{"compound": "Ag in hcp Ru at the symmetric tilt grain boundary with boundary plane (11-22) and rotation axis [1-100]", "system": "1 solute atom per 0.95 nm²", "method": "DFT-r2SCAN", "remark": "this method missed its lab check", "min E_seg vs. substitutional solute in bulk Ru (E_seg < 0: segregation favored) [eV]": -0.47}